DFT results

4H-SiC, defect pair of a phosphorus substitutional on carbon and a chlorine substitutional on carbon, 4H polytype, charge -1, spin 1/2, on the hexagonal site of C and the quasi-cubic site of C, about C1 symmetry, nucleus: C with 4 Si at 1.86 to 1.89 Å, 4.42 Å from the atom with the most spin
functional: HSE06 hybrid DFT
remark: probably depends on the cell's size
principal ¹³C hyperfine coupling constant of smallest magnitude: 23.3 MHz
intermediate-magnitude principal value of the ¹³C hyperfine tensor: 23.5 MHz
¹³C hyperfine principal value Azz (largest in magnitude): 25.8 MHz
core-polarization correction to the ¹³C Fermi-contact hyperfine coupling: -0.10 MHz